Calculated properties

crystal & space group & theory & result \\
\hline
Cu₂GaS₃ & Imm2, no. 44 & r2SCAN & resistivity times mean free path along worst axis 30.4 ×10⁻¹⁶ Ω m² \\
Pd₈SnBi₂ & Immm, no. 71 & r2SCAN & resistivity times mean free path along worst axis 21.3 ×10⁻¹⁶ Ω m² \\
Sr2Ag4In3Ga & P-4m2 & r2SCAN & resistivity times mean free path along worst axis 22.3 ×10⁻¹⁶ Ω m² \\
PrIrP & I41md & r2SCAN & resistivity times mean free path along worst axis 22.7 ×10⁻¹⁶ Ω m² \\
Y2Ta4Zn3N3 & C2/c & r2SCAN & resistivity times mean free path along worst axis 30.2 ×10⁻¹⁶ Ω m² \\
NiSbF & Pmn2₁, no. 31 & r2SCAN & resistivity times mean free path along worst axis 237 ×10⁻¹⁶ Ω m² \\
Sc₈RuZn₂ & C2/m, no. 12 & r2SCAN & resistivity times mean free path along worst axis 43.6 ×10⁻¹⁶ Ω m²; spin polarisation of current 13 % \\
LaYCu2Ga2 & P-3m1 & r2SCAN & resistivity times mean free path along worst axis 19.2 ×10⁻¹⁶ Ω m² \\